First-principles data

Crystal & Symmetry & Case & Method & Remark & Result \\
\hline
the reaction CH3OH* → CH2OH* + H* on Mo(110) precovered with 12.5 CO per nm² & - & 1.12 nm² cell & r2SCAN+rVV10//rev-vdW-DF2 & the same calculation in rev-vdW-DF2 missed its lab check on clean surfaces' barriers & activation energy from the adsorbed reactant 1.05 eV; reverse reaction barrier with respect to separately adsorbed products 0.99 eV; TS energy vs. gas-phase reactant 0.11 eV; coverage-induced shift of the transition-state energy from its clean-surface value, both relative to the gas phase 0.36 eV \\
rutile SnO$_2$ & P4$_2$/mnm & Pd at the Sn position, charge -1, spin 1/2, about C2h symmetry, nucleus: Sn with 6 O at 2.05 to 2.08 Å, 3.69 Å from the atom with the most spin, mean of 4 alike & r2SCAN on HSE06 geometries & - & atomic spin population (Voronoi partitioning) 0.001 electrons \\